DFT results

DFT-r2SCAN predicts that a thin (001)-oriented layer of niobium (approximately 14 Å thick, with Ta on the outermost Nb sites) has a density of states within about 0.2 eV of the Fermi level of 1.085 states/eV per atom.
DFT-HSE06 gives the (110) surface of TiIrCoAl (space group P4mm) (8.5 Å film) a density of states within about 0.2 eV of the Fermi level of 0.226 states/eV per atom.
DFT-PBEsol gives a neutral Mg vacancy in MgHfAl2 (space group P4/mmm) (32-atom cell) a density of states within about 0.4 eV of the Fermi level of 0.339 states/eV per atom.
PBEsol+DMFT predicts that LaY2Mn4Sn4 (space group Immm) has a largest lasting moment of a d shell in the paramagnet of 3.656 μB and a largest instantaneous moment of a d shell of 3.769 μB.
DFT-r2SCAN predicts that Rb2WClI2Br3 (space group Fmm2, orthorhombic) (remark: doubtful: the cell and its end members may not have kept one structure) has an energy of mixing from Rb2WClBr5 and Rb2WClI5 in the I4mm structure of 3.602 meV/atom.
DFT-HSE06 gives a (100)-oriented surface of La-Y-In compound LaY2In (space group I-4m2, tetragonal) (9.5 Å thin film) a work function of 3.04 eV.
DFT-PBEsol predicts that a (11-20)-oriented surface of cesium rhenium fluoride CsReF6 (space group R-3, rhombohedral) (4.0 Å thin film) has an ionization potential of 5.30 eV.
DFT-r2SCAN gives a neutral V vacancy (next to 6 N) in Nb2VCN2 (space group P3m1) (48-atom cell, from the pure elements) a formation energy of 2.34 eV.
DFT-r2SCAN gives the (110) surface of HfZrO4 (space group I41/amd) (5.3 Å film) an electron affinity of 1.78 eV.
DFT-r2SCAN predicts that the Ca-Pd-Ag compound Ca5Pd4Ag (space group P4/mmm, tetragonal) has a lattice constant a of 3.541 Å, a lattice constant c of 17.71 Å, a density of 5.488 g/cm³, a mean distance to the nearest neighbour of 3.049 Å and a shortest distance between two atoms of 3.030 Å.
vdW-DF2 predicts that the neutral point defect v(As) in filled skutterudite PrFe4As12 (34-atom simulation cell, with respect to the elemental phases) (remark: doubtful: it includes the strain energy of another functional's geometry) has a formation energy of 1.43 eV.
DFT-HSE06 gives a (001) film of CrP4 (about 11 Å thick) (remark: doubtful) a work function of 5.10 eV.